Computed values

Q: What does r2SCAN give for the (10-10) surface of Y2PtSi3 (P6/mmm) (top layer half a plane of Y, then 2 Si)?
A: The tensile surface stress averaged over directions is 0.9 N/m.